Task: estimate the DFT (r2SCAN) result for an O atom (bonded to 1 In, 1 Ga and 1 Zn; to 2 In, 1 Ga and 1 Zn without the defect; 3.82 Å from the defect) at an O vacancy (charge +2; the missing O was bonded to 3 In and 1 Ga; nearest metals In at 2.0 Å, Ga at 2.2 Å, In at 2.4 Å, In at 2.8 Å and Zn at 3.5 Å) in a-InGaZnO<sub>4</sub> at a low density of 4.75 g/cm³ (remark: such values missed their lab check; a learned potential made the glass).
Answer: nuclear quadrupole coupling constant C_Q of ¹⁷O 4.55 MHz and quadrupolar asymmetry parameter η<sub>Q</sub> 0.47

Q: What does DFT (r2SCAN) give for an O atom (of a hydroxyl; neighbours In at 2.08 Å (which has 5 O), In at 2.13 Å (6 O); H at 0.991 Å; 0.99 Å from the defect) at interstitial H (charge -1; as a hydroxyl; nearest metals Ga at 2.4 Å, In at 2.6 Å, In at 2.6 Å, In at 2.6 Å and In at 2.9 Å) in amorphous 2:2:1 indium-gallium-zinc oxide (remark: such values missed their lab check; a learned potential made the glass; it may ionize in a larger cell; metals trap two of the electrons, and in HSE06 such forms are almost never as stable as charge +1)?
A: The nuclear quadrupole coupling constant C_Q of ¹⁷O is 5.83 MHz and the quadrupolar asymmetry parameter η<sub>Q</sub> is 0.58.